DFT results

We ran PBE0-D3(BJ) on r2SCAN+rVV10 geometries on the reaction P-O + HCl → P-Cl + H-O of one molecule with one P-O bond in amorphous Si28B6P4O75 (BPSG, 3 B : 2 P : 14 Si) (at a representative 1.57 Å P–O bond, attacked P coordinated by 4 O, leaving O by 1 P and 1 Si, P–O–Si angle 123°) (remark: not checked against measurements; the glass is a bond-switching model) and found that its pre-reactive complex energy relative to the separated reactants (free molecule and empty glass) is -0.48 eV.